Calculated properties

MgLi₂SnTe₄ in #82, pressurized to 2 GPa
functional: WC
wavenumber of the lowest-lying optical phonon at the Brillouin zone centre (negative if imaginary): 19.72 cm-1

LaPt2As2 in I4/mmm
functional: DFT-PBEsol
bulk elastic modulus: 137 GPa